DFT results

compound & space group & case & theory & remark & result \\
\hline
β-Si₃N₄(0001) surface terminated with 6.0 NH₂ and 6.0 NH per nm² & - & band of the rock of CH3 bonded to N (mixed with the antisymmetric deformation of CH3 bonded to N; the highest in wavenumber of 3 such; one mode per cell) at the reacting site after the step N-H* + Mo(NtBu)2(NMe2)2 → N-Mo(NtBu)2(NMe2)* + HNMe2, slab model with a cell area of 1.5 nm² & rev-vdW-DF2 & such values missed their lab check in r2SCAN+rVV10; the product may have lower forms & harmonic vibrational wavenumber ν̃ 1226 cm-1 \\
α-Al2O3 & R-3c & Ge on Al's site next to Ge on Al's site, charge -1, spin 1/2, about C1 symmetry, nucleus: Ge with 6 O at 2.05 to 2.31 Å, part of the defect, 3.43 Å from the atom with the most spin & DFT-HSE06 & this charge is never the stable one; the isotropic part lacks core polarization & germanium-73 hyperfine tensor eigenvalue closest to zero -5.14 MHz; ⁷³Ge principal hyperfine coupling constant of intermediate magnitude -5.20 MHz; germanium-73 hyperfine interaction along the principal axis of strongest coupling -5.36 MHz \\
the aqueous cleavage of the Si-H bond of SiH2(SiH3)-H (a cluster model of silicon) by NH2O⁻ & - & 3 further explicit waters, etchant at 1 mol/L, associative path & PBE0-D3(BJ)/SMD//B3LYP-D4 & this method missed its lab check & maximum Gibbs energy rise from the reactants or any minimum to a later transition state at 25 °C 65.4 kJ mol⁻¹; log10 of the Eyring rate constant per bond (s⁻¹) at 25 °C and 1 M etchant 1.3 \\
(110)-oriented GaAs whose outermost Ga atoms each carry one OH and whose outermost As atoms each carry one H & - & surface O atom (bonded to Ga, and to In of the adsorbate; level with the adsorbate-free surface's top heavy atom) beside the adsorbed product of the step O-H* + InMe3 → O-InMe2* + CH4, adsorbed at an areal density of 0.74/nm² & r2SCAN ΔSCF on r2SCAN+rVV10 geometries & its lab check passed, but had no case like this; the surface is metastable, as it has a lower form; the product may have lower forms & E_B(O 1s) (adsorbate-free surface E_vac = 0, calibrated to one experimental line) 533.53 eV \\
amorphous mixed oxide of indium, gallium and zinc in the atomic proportions 1:3:2 & - & O atom (of those within 4 Å) whose 1s level changes most at an O vacancy (charge +2) & r2SCAN with a full core hole & such values missed their lab check; a learned potential made the glass; some sites include a lasting rearrangement of the glass & defect-induced shift of the O K-edge XANES centroid for the same atom (mean of the 5 sites with 1 In + 2 Ga coordination) -0.02 eV; mean O K-edge center-of-mass shift with respect to the defect-free structure at the same site, 6 sites bonded to 1 In, 2 Ga and 1 Zn -0.21 eV; mean O K-edge center-of-mass shift with respect to the defect-free structure at the same site, 3 sites bonded to 1 In, 1 Ga and 1 Zn -0.03 eV; mean O K-edge center-of-mass shift with respect to the defect-free structure at the same site, 3 sites bonded to 1 In, 1 Ga and 2 Zn -0.06 eV \\
pristine monoclinic HfO₂(001) & - & surface Hf atom (bonded to 6 O; 0.9 Å below the adsorbate-free surface's top heavy atom) beside reacted Cl2 (split into Cl (on Hf) and Cl (on O)), adsorbed at an areal density of 0.95/nm² & HSE06 ΔSCF on r2SCAN+rVV10 geometries & its lab check passed, but had no case like this; the surface is metastable, as it has a lower form; its calibration, in a metal, may not carry over; other products may be lower; less sure for a transition metal in a compound & E_B(Hf 4f7/2) (adsorbate-free surface E_vac = 0, calibrated to one experimental line) 22.00 eV \\
Be & P63/mmc & in tension along [0001], other stresses relaxed & DFT-r2SCAN & - & volumetric strain at a tensile strain of 15% 12.2 %; volumetric strain at a tensile strain of 17.5% 13.9 %; volumetric strain at a tensile strain of 20% 15.6 %; volumetric strain at a tensile strain of 22.5% 17.4 %; volumetric strain at a tensile strain of 25% 19.2 % \\
tetragonal ordered AlSb₀.₅As₀.₅ & #115 & gold in an interstitial position, ordered alloy & DFT-HSE06 & - & distance between Au and its nearest neighbor Al in the +1 charge state 2.59 Å; distance between Au and its nearest neighbor Al in the -1 charge state 2.51 Å \\
reaction HfCp2(NH)Cl* → HfCp2NCl* + H* on Hf/N-terminated HfN(100) & - & - & RPBE//rev-vdW-DF2 & this method puts whole depositions too far uphill & ΔE_r (each adsorbed species calculated separately) -0.79 eV \\
FeCl₂(101̄4) slab & - & reaction Fe(TMEDA)* + 2 Cl* → Fe vacancy + FeCl2(TMEDA)(g) (TMEDA = tetramethylethylenediamine) at a top Fe atom (originally bonded to 5 Cl), in-plane supercell area: 1.50 nm2 & RPBE//r2SCAN+rVV10 & not checked against measurements; includes a rearrangement of the surface; its electronic state is in doubt; the vacancy's form may be peculiar to r2SCAN+rVV10 & desorption energy of the etching product -1.24 eV \\
amorphous mixed oxide of indium, gallium and zinc in the atomic proportions 3:2:1 & - & In atom (bonded to 6 O; 3.64 Å from the defect) at an O vacancy (charge 0; the missing O was bonded to 3 In and 1 Ga; nearest metals Ga at 1.6 Å, In at 2.0 Å, In at 2.6 Å, In at 2.6 Å and In at 3.6 Å) & LAK on r2SCAN geometries & such values missed their lab check, which had only other elements; a learned potential made the glass & quadrupole coupling constant C_Q of ¹¹⁵In -179 MHz \\
Ni(CO)₄ on Al-terminated NiAl(100) & - & - & rev-vdW-DF2 & some starts fell apart, so it may be short-lived & ΔZPE_ads -0.03 eV; total net Bader charge summed over the adsorbate atoms -3.31 e; work function shift on adsorption at 1 adsorbate per 1.0 nm² 0.49 eV; highest harmonic vibrational frequency of the adsorbate 2036 cm-1 \\
YAG (Y₃Al₅O₁₂) & - & aluminum-site lithium, 24d Wyckoff site, 4 O neighbors at an average of 1.77 Å, most favourable growth conditions, Δμ_Li = -2.83 eV and Δμ_Al = -6.85 eV relative to the elemental phases & r2SCAN with HSE06 band edges & not checked against measurements & charge-state -2 formation energy (E_F at the VB maximum) 7.00 eV; formation energy (E_F = E_g/2) 0.75 eV \\
SiO₂ film on the Si(001) substrate & - & Si dangling bond (backed by three Si, a model of the Pb1 centre) with added F (charge 0; at the interface; nearest its centre are F at 0.8 Å, Si at 0.8 Å and Si at 2.7 Å) in a stack & PBEsol on HSE06 geometries & atoms' shifts narrowly missed their lab check; one small model of the interface & defect-induced Si 2p XPS binding energy shift in the initial-state approximation, averaged over 2 atoms located 4.3 Å from the center of the defect 0.03 eV; O 1s ΔBE due to the defect (initial state, single atom, r = 4.4 Å from the defect centre) -0.07 eV \\
the fourth transition state in the aqueous cleavage of the Sc-O bond of ScCl2(H2O)-OSc(OH)2(H2O) (a cluster model of Sc2O3) by HF2⁻ & - & 3 further explicit waters, etchant at 1 mol/L, a path on which the metal first binds the new group; at this point: Sc-O breaks & ωB97M-V/SMD//B3LYP-D4 & - & Wiberg bond index of the Sc–O bond to the leaving group 0.04; IAO net charge q(Sc) of the central atom 1.25 e; IAO charge on the leaving O -0.71 e \\
Mo(C₆H₆)₂* dissociation into Mo(C₆H₆)* and C₆H₆* on O-precovered Mo(110) (11.4 O/nm²) & - & periodic surface cell of 1.75 square nanometres & r2SCAN+rVV10//rev-vdW-DF2 & the same calculation in rev-vdW-DF2 missed its lab check on clean surfaces' barriers; includes a transfer of charge that depends on the cell, and is probably overstated; the layer has a lower arrangement that the search missed; the path may rise further; only an estimate, as no saddle converged & activation energy (E_a) relative to the adsorbed reactant state 0.63 eV \\